DFT results

With HSE06 on r2SCAN geometries, we obtain for an In atom (bonded to 5 O; 3.99 Å from the defect) at an O vacancy holding one H (charge -1; as H on metal; the missing O was bonded to 1 Ga and 2 Zn; nearest metals Zn at 1.6 Å, Ga at 1.6 Å, Zn at 2.6 Å, Zn at 2.7 Å and Zn at 3.4 Å) in amorphous In-Ga-Zn oxide (In:Ga:Zn = 2:1:1) (remark: such values missed their lab check, which had only other elements; a learned potential made the glass; it may ionize in a larger cell; metals trap two of the electrons, and in HSE06 such forms are almost never as stable as charge +1) a ¹¹⁵In C_Q of -162 MHz.

With HSE06 on r2SCAN geometries, we obtain for an In atom (bonded to 6 O; 3.95 Å from the defect) at an O vacancy holding one H (charge -1; as H on metal; the missing O was bonded to 4 In; nearest metals In at 1.5 Å, In at 2.1 Å, In at 2.2 Å, In at 2.5 Å and Zn at 3.7 Å) in amorphous indium gallium zinc oxide with an atomic ratio of In:Ga:Zn = 5:1:6 (remark: such values missed their lab check, which had only other elements; a learned potential made the glass; it may ionize in a larger cell; metals trap two of the electrons, and in HSE06 such forms are almost never as stable as charge +1) a ¹¹⁵In C_Q of 178 MHz.

Calculations on an In atom (bonded to 6 O at 2.06 to 2.37 Å) (the lower in coupling of 2 such) in amorphous InGaO_x (In/Ga = 2/1) (defect-free, melt-quenched sample 4) with DFT (r2SCAN) (remark: such values missed their lab check, which had only other elements; a learned potential made the glass) yield a ¹¹⁵In C_Q of -186 MHz and a quadrupole asymmetry parameter η of 0.69.

Calculations on an In atom (bonded to 6 O at 2.06 to 2.35 Å) in amorphous InGaO_x (In/Ga = 3/1) (defect-free, melt-quenched sample 7) with HSE06 on r2SCAN geometries (remark: such values missed their lab check, which had only other elements; a learned potential made the glass) yield a ¹¹⁵In C_Q of 141 MHz.

With LAK on r2SCAN geometries, we obtain for an In atom (with a share of the trapped electrons; neighbours O at 2.10, 2.16, 2.25 and 2.35 Å; nearest metal In at 2.94 Å; 1.9 Å from the defect) at an O vacancy with one H 2.4 Å away (charge -1; as H on metal; the missing O was bonded to 1 In, 1 Ga and 2 Zn; the metals nearest to the vacant site are In at 1.7 Å, In at 1.9 Å, Ga at 2.5 Å, In at 2.5 Å and In at 3.4 Å) in amorphous indium gallium zinc oxide with an atomic ratio of In:Ga:Zn = 3:2:1 (remark: such values missed their lab check, which had only other elements; a learned potential made the glass; it may ionize in a larger cell; metals trap two of the electrons, and in HSE06 such forms are almost never as stable as charge +1; the sign means little, as η is near 1) a ¹¹⁵In C_Q of -227 MHz and a quadrupole asymmetry parameter η of 0.88.

With LAK on r2SCAN geometries, we obtain for an In atom (bonded to 5 O; 2.68 Å from the defect) at interstitial H (charge +1; as a hydroxyl; nearest metals Zn at 2.3 Å, Zn at 2.4 Å, In at 2.7 Å, Zn at 2.9 Å and In at 2.9 Å) in amorphous In-Zn oxide (In:Zn = 2:1) (remark: such values missed their lab check, which had only other elements; a learned potential made the glass) a ¹¹⁵In C_Q of 117 MHz.

Calculations on an In atom (bonded to 6 O; 2.59 Å from the defect) at an O vacancy holding two H (charge +2; as one H on metal and a hydroxyl; the missing O was bonded to 2 In and 2 Zn; nearest metals Zn at 1.9 Å, In at 2.1 Å, Zn at 2.6 Å, In at 3.0 Å and In at 3.6 Å) in amorphous In-Zn oxide (In:Zn = 1:1) with DFT (r2SCAN) (remark: such values missed their lab check, which had only other elements; a learned potential made the glass) yield a ¹¹⁵In C_Q of -218 MHz and a quadrupole asymmetry parameter η of 0.12.

Calculations on an In atom (bonded to 6 O; 3.91 Å from the defect) at interstitial H (charge +1; as a hydroxyl; nearest metals Ga at 2.6 Å, In at 2.6 Å, In at 2.8 Å, In at 3.0 Å and In at 3.3 Å) in amorphous indium gallium zinc oxide with an atomic ratio of In:Ga:Zn = 4:1:1 with LAK on r2SCAN geometries (remark: such values missed their lab check, which had only other elements; a learned potential made the glass; the structure isn't a minimum in HSE06; includes a lasting rearrangement of the glass) yield a ¹¹⁵In C_Q of 113 MHz.

Calculations on an In atom (bonded to 5 O; 3.63 Å from the defect) at an O vacancy with one H 3.2 Å away (charge -1; as H on metal; the missing O was bonded to 4 Zn; the metals nearest to the vacant site are Zn at 1.5 Å, Zn at 1.6 Å, Zn at 2.0 Å, Zn at 2.7 Å and Zn at 3.2 Å) in amorphous InZnO_x (In/Zn = 1/3) with DFT (r2SCAN) (remark: such values missed their lab check, which had only other elements; a learned potential made the glass; it may ionize in a larger cell; metals trap two of the electrons, and in HSE06 such forms are almost never as stable as charge +1) yield a ¹¹⁵In C_Q of -186 MHz and a quadrupole asymmetry parameter η of 0.89.

Calculations on an In atom (bonded to 5 O; 3.81 Å from the defect) at an O vacancy (charge +2; the missing O was bonded to 1 In and 2 Ga; nearest metals Ga at 2.0 Å, Ga at 2.1 Å, In at 2.2 Å, Ga at 3.3 Å and Ga at 3.5 Å) in amorphous InGaO_x (In/Ga = 1/2) with LAK on r2SCAN geometries (remark: such values missed their lab check, which had only other elements; a learned potential made the glass) yield a ¹¹⁵In C_Q of -184 MHz.

Calculations on an In atom (bonded to 6 O; 3.95 Å from the defect) at interstitial H (charge +1; as a hydroxyl; nearest metals Zn at 2.3 Å, Zn at 2.4 Å, In at 2.5 Å, Zn at 2.5 Å and Zn at 2.6 Å) in amorphous InZnO_x (In/Zn = 1/2) with LAK on r2SCAN geometries (remark: such values missed their lab check, which had only other elements; a learned potential made the glass) yield a ¹¹⁵In C_Q of 216 MHz.

With HSE06 on r2SCAN geometries, we obtain for an In atom (with a share of the trapped electrons; neighbours O at 2.12, 2.17 and 2.33 Å; nearest metal Zn at 2.62 Å; 2.9 Å from the defect) at interstitial H (charge -1; as a hydroxyl; nearest metals Zn at 2.5 Å, Ga at 2.7 Å, In at 2.7 Å, Zn at 2.7 Å and In at 2.9 Å) in amorphous In-Ga-Zn oxide (In:Ga:Zn = 3:1:1) (remark: such values missed their lab check, which had only other elements; a learned potential made the glass; it may ionize in a larger cell; metals trap two of the electrons, and in HSE06 such forms are almost never as stable as charge +1) a ¹¹⁵In C_Q of -344 MHz and a quadrupole asymmetry parameter η of 0.56.

Calculations on an In atom (bonded to 6 O; to 7 O without the defect; 2.59 Å from the defect) at interstitial H (charge -1; as a hydroxyl; nearest metals In at 2.5 Å, In at 2.6 Å, In at 2.6 Å, Ga at 2.7 Å and Zn at 3.0 Å) in amorphous indium gallium zinc oxide with an atomic ratio of In:Ga:Zn = 5:1:3 with HSE06 on r2SCAN geometries (remark: such values missed their lab check, which had only other elements; a learned potential made the glass; it may ionize in a larger cell; metals trap two of the electrons, and in HSE06 such forms are almost never as stable as charge +1) yield a ¹¹⁵In C_Q of 174 MHz.

With DFT (r2SCAN), we obtain for an In atom (bonded to 4 O; to 5 O without the defect; 2.97 Å from the defect) at interstitial H (charge +1; as a hydroxyl; nearest metals Ga at 2.4 Å, Ga at 2.5 Å, Ga at 2.9 Å, In at 3.0 Å and Ga at 3.1 Å) in amorphous InGaO_x (In/Ga = 1/5) (remark: such values missed their lab check, which had only other elements; a learned potential made the glass; includes a lasting rearrangement of the glass) a ¹¹⁵In C_Q of 351 MHz and a quadrupole asymmetry parameter η of 0.35.

Calculations on an In atom (bonded to 5 O; 3.85 Å from the defect) at an O vacancy (charge +2; the missing O was bonded to 4 In; nearest metals In at 2.3 Å, In at 2.4 Å, In at 2.5 Å, In at 2.6 Å and Ga at 3.5 Å) in amorphous In-Ga-Zn oxide (In:Ga:Zn = 3:1:2) with HSE06 on r2SCAN geometries (remark: such values missed their lab check, which had only other elements; a learned potential made the glass) yield a ¹¹⁵In C_Q of -224 MHz.

Calculations on an In atom (bonded to 6 O; 3.30 Å from the defect) at an O vacancy with one H 5.5 Å away (charge +1; as H on metal; the missing O was bonded to 1 In and 2 Ga; the metals nearest to the vacant site are Ga at 1.8 Å, Ga at 2.1 Å, In at 2.3 Å, Ga at 2.8 Å and Ga at 3.3 Å) in amorphous In-Ga-Zn oxide (In:Ga:Zn = 2:3:1) with HSE06 on r2SCAN geometries (remark: such values missed their lab check, which had only other elements; a learned potential made the glass) yield a ¹¹⁵In C_Q of -256 MHz.

Calculations on an In atom (bonded to 6 O at 2.07 to 2.39 Å) in amorphous indium gallium zinc oxide with an atomic ratio of In:Ga:Zn = 10:1:1 (defect-free, melt-quenched sample 5) with DFT (r2SCAN) (remark: such values missed their lab check, which had only other elements; a learned potential made the glass) yield a ¹¹⁵In C_Q of -131 MHz and a quadrupole asymmetry parameter η of 0.42.

With DFT (r2SCAN), we obtain for an In atom (neighbours O at 2.12, 2.14, 2.16, 2.17, 2.19 and 2.28 Å; nearest metal In at 3.13 Å; 2.7 Å from the defect) at interstitial H (charge +1; as a hydroxyl; nearest metals In at 2.6 Å, In at 2.7 Å, In at 2.7 Å, In at 2.8 Å and In at 2.8 Å) in amorphous InZnO_x (In/Zn = 5/1) (remark: such values missed their lab check, which had only other elements; a learned potential made the glass) a ¹¹⁵In C_Q of -110 MHz and a quadrupole asymmetry parameter η of 0.79.

Calculations on an In atom (with a share of the trapped electrons; neighbours O at 2.12, 2.17 and 2.22 Å; H at 2.22 Å; nearest metal In at 2.92 Å; 1.65 Å from the defect) at an O vacancy holding one H (charge -1; as H on metal; the missing O was bonded to 3 In; nearest metals In at 1.7 Å, In at 1.7 Å, In at 2.2 Å, Zn at 3.1 Å and Zn at 3.3 Å) in amorphous InGaZnO4 of low density (4.75 g/cm³) with DFT (r2SCAN) (remark: such values missed their lab check, which had only other elements; a learned potential made the glass; it may ionize in a larger cell; metals trap two of the electrons, and in HSE06 such forms are almost never as stable as charge +1; the sign means little, as η is near 1) yield a ¹¹⁵In C_Q of -307 MHz and a quadrupole asymmetry parameter η of 0.96.

With HSE06 on r2SCAN geometries, we obtain for an In atom (bonded to 4 O and 1 H; to 5 O without the defect; 1.80 Å from the defect) at an O vacancy holding two H (charge 0; as two H on metals; the missing O was bonded to 1 In, 1 Ga and 1 Zn; nearest metals Zn at 1.8 Å, Ga at 2.1 Å, In at 2.6 Å, Ga at 3.1 Å and Ga at 3.2 Å) in amorphous In-Ga-Zn oxide (In:Ga:Zn = 1:2:1) (remark: such values missed their lab check, which had only other elements; a learned potential made the glass) a ¹¹⁵In C_Q of -246 MHz.

With LAK on r2SCAN geometries, we obtain for an In atom (bonded to 6 O; 3.97 Å from the defect) at an O vacancy holding one H (charge +1; as H on metal; the missing O was bonded to 2 In and 1 Ga; nearest metals In at 2.1 Å, In at 2.3 Å, Ga at 2.7 Å, Zn at 3.0 Å and Ga at 3.2 Å) in amorphous In-Ga-Zn oxide (In:Ga:Zn = 2:1:3) (remark: such values missed their lab check, which had only other elements; a learned potential made the glass; includes a lasting rearrangement of the glass) a ¹¹⁵In C_Q of 358 MHz.

Calculations on an In atom (bonded to 5 O at 2.08 to 2.29 Å) in amorphous In-Ga-Zn oxide (In:Ga:Zn = 1:4:1) (defect-free, quenched sample 5) with DFT (r2SCAN) (remark: such values missed their lab check, which had only other elements; a learned potential made the glass) yield a ¹¹⁵In C_Q of -266 MHz and a quadrupole asymmetry parameter η of 0.23.

Calculations on an In atom (with a share of the trapped electrons; neighbours O at 2.15, 2.18, 2.26, 2.28 and 2.41 Å; nearest metal In at 2.98 Å; 2.29 Å from the defect) at an O vacancy holding one H (charge -1; as H on metal; the missing O was bonded to 3 In and 1 Zn; nearest metals In at 1.8 Å, In at 2.2 Å, Zn at 2.2 Å, In at 2.3 Å and Zn at 3.7 Å) in amorphous indium gallium zinc oxide with an atomic ratio of In:Ga:Zn = 2:1:2 with DFT (r2SCAN) (remark: such values missed their lab check, which had only other elements; a learned potential made the glass; it may ionize in a larger cell; metals trap two of the electrons, and in HSE06 such forms are almost never as stable as charge +1) yield a ¹¹⁵In C_Q of 194 MHz and a quadrupole asymmetry parameter η of 0.23.

With HSE06 on r2SCAN geometries, we obtain for an In atom (bonded to 6 O; 3.00 Å from the defect) at interstitial H (charge +1; as a hydroxyl; nearest metals In at 2.6 Å, In at 2.6 Å, In at 3.0 Å, In at 3.4 Å and In at 3.4 Å) in amorphous InGaO_x (In/Ga = 1/1) (remark: such values missed their lab check, which had only other elements; a learned potential made the glass) a ¹¹⁵In C_Q of 237 MHz.

With DFT (r2SCAN), we obtain for an In atom (bonded to 5 O at 2.04 to 2.16 Å) in amorphous In2O3 (defect-free, melt-quenched sample 5) (remark: such values missed their lab check, which had only other elements; a learned potential made the glass) a ¹¹⁵In C_Q of 101 MHz and a quadrupole asymmetry parameter η of 0.25.